First-principles data

HfSSe in P6̄m2, arsenic on the selenium site, substitution level 1/8 by PW91 (remark: doubtful) -> density of states N(E) averaged over approximately EF ± 0.4 eV 0.291 states/eV per atom